- BaBe2P2 in I4/mmm: mBEEF direction-averaged hole mass m_h (harmonic mean) 0.273 m₀
- HfIrRhNi in Pmmm: HSEsol DOS within ~0.2 eV of E_F 0.584 states/eV per atom, average Fermi velocity 4.616 10⁵ m/s
- Sn2S3 in C2/m: rVV10 (remark: doubtful: it relaxed to a cell whose proportions differ from the given one's by over 8%; without LO-TO splitting) top zone-centre optical mode 270 1/cm
- Ba2SrCaCu in P4/mmm: r2SCAN+SOC formation energy per atom 0.03 eV/atom
- SiGe in P63/mmc: PET-MAD-S 1.6 (machine-learned potential) energy difference ΔE with respect to the zincblende phase 483.7 meV per atom
- Cs2Na2TiTe4 in C222: HISS calculated band gap 2.32 eV
- NiAs-type RhBi: DFT (PBEsol) DOS within ~0.2 eV of E_F 0.606 states/eV per atom, average Fermi velocity 6.443 10⁵ m/s
- Ca2PdRh in Fm-3m: DFT (PBEsol) (remark: doubtful) average Fermi velocity 7.174 10⁵ m/s